Simulation summary

Ca-doped Al0.75Sc0.25N in the planar-constrained layered hexagonal phase (18.8% cation substitution, compensating vacancies at 6.25% of N sites), relaxed lattice parameters and positions (zero stress), one Al27Sc12Ca9N45 SQS, no configurational averaging / DFT (LDA) (remark: not checked against measurements) / cell parameter a: 3.514 Å / c-axis lattice parameter: 4.328 Å
gas-phase dissociation Ge(vinyl)2⁻ → Ge(vinyl)⁻ + C2H3 / ωB97M-V//ωB97X-D3(BJ) (remark: not checked against measurements) / dissociation energy (T = 0 K): 3.16 eV
interstitial H near the a-SiO2/a-InGaZnO4 interface, 4.0 Å inside a-InGaZnO4 from interface 2, coordinated by 1 O (q = +1) or 1 Ga (q = -1) / DFT-HSE06 (remark: one site in one model) / net spin magnetic moment in charge state -1: 0.00 Bohr magnetons / length of the shortest bond formed by the H atom, with Ga, charge state -1: 1.536 Å / Q(H) from IAO analysis, charge state -1: -0.18 e
a-InGaZnO4 (low density, 5.24 g/cc), O atom (neighbours Ga at 1.83 Å (which has 4 O), Zn at 1.88 Å (3 O), Zn at 1.90 Å (3 O); 3.32 Å from the defect) at an O vacancy holding one H (charge +1; as H on metal; the missing O was bonded to 1 In and 2 Zn; nearest metals Zn at 1.8 Å, In at 2.2 Å, Zn at 2.9 Å, Ga at 3.1 Å and Ga at 3.2 Å) / LAK on r2SCAN geometries (remark: such values missed their lab check; a learned potential made the glass) / NQCC C_Q for ¹⁷O: 5.00 MHz / quadrupolar asymmetry parameter η_Q: 0.16
gas-phase O-loss channel [TaOCl2]⁺ → [TaCl2]⁺ + O / ωB97M-V//ωB97X-D3(BJ) (remark: not checked against measurements) / dissociation energy (T = 0 K): 7.03 eV
ScCu2Si2 (space group I4/mmm) / LAK (remark: not checked against measurements) / G/A (ballistic) across (001): 0.388 ×10¹⁵ S/m² / G/A (ballistic) across (100): 0.414 ×10¹⁵ S/m² / G/A (ballistic) across (110): 0.400 ×10¹⁵ S/m² / G/A (ballistic) across (101): 0.414 ×10¹⁵ S/m² / G/A (ballistic) across (111): 0.399 ×10¹⁵ S/m² / orientation-averaged ballistic conductance per unit area: 0.406 ×10¹⁵ S/m²
Si2ON2 (space group Cmc21), Pd on Si's site, with the pure elements as reservoirs / DFT-HSE06 (remark: a hybrid suits this metal reservoir poorly; not checked against measurements) / defect formation energy of the -3 charge state for E_F at the valence band edge: 20.15 eV / defect formation energy of the -4 charge state for E_F at the valence band edge: 25.67 eV
Ru (space group P6_3/mmc), O in an interstitial site at the coherent twin boundary with (10-12) twin plane / RPBE on r2SCAN geometries (remark: not checked against measurements; may be too low, as whole planes slid) / minimum segregation energy over the fault sites (E_seg < 0 when bound): -1.117 eV